Simulation summary

A C atom (bonded to 3 H and In; one of 3 alike) of intact adsorbed InMe3 on β-Si$_3$N$_4$(0001) (6.0 OH/nm², 6.0 NH/nm²) (at a coverage of 0.67/nm²) was studied in HSE06 ΔSCF on r²SCAN+rVV10 geometries (remark: its lab check passed, but had no case like this; the surface is metastable, as it has a lower form), where its C 1s BE (vs. E$_{vac}$ of the adsorbate-free surface, one-point calibration to experiment) equals 288.79 eV. A C atom (bonded to 3 H and Si; one of 3 alike) of intact adsorbed SiMe3(OH) on pristine Ir(111) (at a coverage of 0.98/nm²) was studied in RPBE ΔSCF on r²SCAN+rVV10 geometries (remark: its lab check passed, but had no case like this), where its C 1s core-level binding energy relative to E$_F$ (calibrated against one experimental peak) equals 283.84 eV. A C atom (in a molecule with no bond to the surface; bonded to 3 H and C) of intact adsorbed BuPO3H2 on α-cristobalite SiO2(101) with 2.4 OSiMe3 and 2.4 OH per nm² (coverage 0.61 per nm²) was studied in HSE06 ΔSCF on r²SCAN+rVV10 geometries (remark: its lab check passed, but had no case like this; one of several forms of this termination), where its C 1s BE (vs. E$_{vac}$ of the adsorbate-free surface, one-point calibration to experiment) equals 290.10 eV. A C atom (in C5O5W; bonded to O and W, and to 3 Ru of the surface) of the adsorbed product of the step W(CO)6 → W(CO)5* + CO* on bare Ru(0001) (coverage 0.99 per nm²) was studied in r²SCAN ΔSCF on r²SCAN+rVV10 geometries (remark: its lab check passed, but had no case like this; the product may have lower forms), where its C 1s core-level binding energy relative to E$_F$ (calibrated against one experimental peak) equals 285.33 eV. Within HSE06 ΔSCF on r²SCAN+rVV10 geometries, a C atom (bonded to 3 H and C; 1.9 Å above the adsorbate-free surface's top heavy atom; one of 2 alike) of intact adsorbed AlEt3 on bare monoclinic ZrO2(-111) (coverage 0.75 per nm²) (remark: its lab check passed, but had no case like this) is found to have a C 1s BE (vs. E$_{vac}$ of the adsorbate-free surface, one-point calibration to experiment) of 289.63 eV. A C atom (bonded to 2 C and O) of intact adsorbed hexafluoroacetylacetone (enol) on amorphous HfO2 with 6.7 F per nm² (coverage 0.84 per nm²) was studied in PBEsol ΔSCF on r²SCAN+rVV10 geometries (remark: its lab check passed, but had no case like this; one small patch, and a learned potential made the glass; the surface is metastable, as it has a lower form; a bond of the surface opens), where its C 1s BE (vs. E$_{vac}$ of the adsorbate-free surface, one-point calibration to experiment) equals 292.70 eV. A C atom (bonded to 3 H and C; one of 8 alike) of intact adsorbed Ti(OiPr)4 on amorphous Al$_2$O$_3$ surface at a coverage of 7.2 OH per nm² (at a coverage of 0.45/nm²) was studied in PBEsol ΔSCF on r²SCAN+rVV10 geometries (remark: its lab check passed, but had no case like this; one small patch, and a learned potential made the glass; the surface is metastable, as it has a lower form; a bond of the surface opens), where its C 1s BE (vs. E$_{vac}$ of the adsorbate-free surface, one-point calibration to experiment) equals 290.08 eV. A C atom (bonded to 2 H, N and C; one of 2 alike) of intact adsorbed HNEt2 on pristine Mo(110) (at a coverage of 0.89/nm²) was studied in RPBE ΔSCF on r²SCAN+rVV10 geometries (remark: its lab check passed, but had no case like this), where its C 1s core-level binding energy relative to E$_F$ (calibrated against one experimental peak) equals 286.01 eV. Within HSE06 ΔSCF on r²SCAN+rVV10 geometries, a C atom (in CH3; bonded to 3 H, and to O of the surface) of reacted GaMe3 (split into C2H6Ga (on O) and CH3O (with O from the slab, with no bond to the surface)) on bare Cu2O(111) (coverage 0.81 per nm²) (remark: its lab check passed, but had no case like this; another termination may be more stable; the surface is metastable, as it has a lower form; includes a rearrangement of the slab; other products may be lower; less sure, as electrons probably drifted into a level that the hole pulls down) is found to have a C 1s BE (vs. E$_{vac}$ of the adsorbate-free surface, one-point calibration to experiment) of 291.15 eV. A C atom (in CH3Al; bonded to 3 H and Al) of reacted AlMe3 (split into CH3Al (on Ga and N) and 2 × CH3 (on Ga)) on bare, unpassivated (10-10) GaN (at a coverage of 1.01/nm²) was studied in r²SCAN ΔSCF on r²SCAN+rVV10 geometries (remark: its lab check passed, but had no case like this; other products may be lower), where its C 1s BE (vs. E$_{vac}$ of the adsorbate-free surface, one-point calibration to experiment) equals 289.20 eV. A C atom (in CH3Al; bonded to 3 H and Al) of the adsorbed product of the step AlMe2* → AlMe* + Me* (earlier: AlMe3 monomer dissociates at its bond to Me) on bare anatase TiO2(101) (coverage 0.86 per nm²) was studied in HSE06 ΔSCF on r²SCAN+rVV10 geometries (remark: its lab check passed, but had no case like this; the product may have lower forms), where its C 1s BE (vs. E$_{vac}$ of the adsorbate-free surface, one-point calibration to experiment) equals 289.02 eV. A C atom (bonded to 3 H and C; one of 3 alike) of intact adsorbed GaEt3 on distorted, bare (100) slab of cubic TaN (at a coverage of 0.65/nm²) was studied in PBEsol ΔSCF on r²SCAN+rVV10 geometries (remark: its lab check passed, but had no case like this; the thin slab distorts; the surface is metastable, as it has a lower form; the slab is probably too thin, so it may be 0.4 eV off), where its C 1s core-level binding energy relative to E$_F$ (calibrated against one experimental peak) equals 285.32 eV.